Simulation summary

According to PET-OMAD-S (machine-learned potential), AgInSnTa (Pmmm) has a lowest zone-center optical phonon frequency (negative if imaginary) of 80.11 cm-1.
At the SevenNet-l3i5 (machine-learned potential) level, ordered W0.5Mo0.5Pt2 (P4/mmm) (+1.6% strain applied along the [001] axis) shows a volume of 16 Å3/atom.
According to sX-LDA, BaBrClH (Pm) ((001) biaxial strain, ε = +0.5%) has a theoretical bandgap energy of 5.7 eV.
According to HSE06 hybrid DFT, CuPdS2 (Pmna) (with the lattice vectors of PtCuS2) has a DOS near EF (about ±0.2 eV) of 0.241 states/eV per atom.
At the HSE06 hybrid DFT level, NW2 (P6_3/mmc) shows a lowest zone-center optical phonon frequency (negative if imaginary) of 56.55 cm-1.
At the r2SCAN meta-GGA level, LaCoCd5 (P4/mmm) (on the lattice of LaCoIn5) (remark: without LO-TO splitting) shows a highest-frequency Γ mode without LO–TO splitting of 187 cm-1.
At the r2SCAN meta-GGA level, Ag2S3Sb (Imm2) shows a DOS near EF (about ±0.2 eV) of 0.266 states/eV per atom, a Voigt–Reuss–Hill shear modulus of 9.55 GPa, a Young's modulus (Voigt–Reuss–Hill average) of 26.22 GPa, a ν (Hill average) of 0.374, a speed of sound (longitudinal, polycrystalline) of 3.064 km/s and a transverse elastic wave velocity in the polycrystal of 1.376 km/s.
According to PET-MAD-S 1.6 (machine-learned potential), Ti5Zn (P-6m2) (remark: without LO-TO splitting) has a highest-frequency Γ mode without LO–TO splitting of 237 cm-1.
At the DFT (PBEsol) level, B2CdO6Si (R-3) shows a formation energy per atom of -2.3 eV/atom.
According to r²SCAN+D3(BJ)+SOC, CuGaHg2S4 (I-42m) has a formation energy per atom of -0.5 eV/atom.
At the MACE-MPA-0 (machine-learned potential) level, Ba3MgO4 (R-3c) shows a Voigt–Reuss–Hill shear modulus of 30.70 GPa, a Young's modulus (Voigt–Reuss–Hill average) of 79.78 GPa, an elastic stiffness coefficient c11 of 124.1 GPa, an elastic stiffness coefficient c12 of 52.50 GPa, an elastic stiffness coefficient c13 of 44.19 GPa and an elastic stiffness coefficient c33 of 81.75 GPa.
According to r2SCAN meta-GGA, Mg2O4Zr (Imma) has a cell length a of 6.056 Å, a unit-cell edge length b of 6.321 Å, a lattice constant c of 8.653 Å, a mass density of 4.087 g/cm3 and an average nearest-neighbour interatomic distance of 2.038 Å.
According to optB86b-vdW, HfTa2Nb3N6 (P-6m2) has a formation energy per atom of -1.4 eV/atom.
According to r2SCAN meta-GGA, K2O6TeTi (Fm-3m) has a lowest zone-center optical phonon frequency (negative if imaginary) of 171.6 cm-1, an ε∞ (isotropic average) of 4.924, a mean long-wavelength refractive index of 2.219 and an extraordinary minus ordinary refractive index of 0.000.
At the DD-RSH-CAM level, ordered Na0.25Li0.5K0.25I (I-42m) shows a theoretical bandgap energy of 6.5 eV.
According to MEAM (force field), MnFe2Ni3 (P2/m) has an incompressibility of 172 GPa.